Calculated properties

We ran PW91 on Sn2SSe (P4/mmm) and found that its volume is 27 Å³ per atom.

When Ti3C2Ge (P63/mmc) (+1.5% biaxial strain in the (0001) plane) is calculated with MACE-MPA-0 (machine-learned potential) (remark: without LO-TO splitting), the highest-frequency Γ mode without LO–TO splitting is 652 cm^-1. When unstrained Ti3C2Ge (P63/mmc) is measured, the highest zone-centre phonon is 664 cm⁻¹ (highest Raman-active mode, A1g, Raman spectroscopy).

When ordered Ba0.5Sr0.5Hf0.5Ti0.5O3 (F-43m) (at 5 GPa) is calculated with PBEsol, the min. optical phonon freq. at Γ (imag. as negative) is -82.80 cm^-1 and the mean high-frequency relative permittivity is 5.381.

We ran PET-OMAD-S+D3(BJ) (machine-learned potential) on ordered In0.8Ga0.2As0.6Sb0.4 (Cm) (-0.8% biaxial strain in the (010) plane) and found that its volume is 28 Å³ per atom.